Simulation summary

Within TPSS, CrPd9Ag2 in P4/mmm (no spin) is found to have an average DOS within approximately ±0.4 eV of the Fermi level of 1.301 states/eV per atom.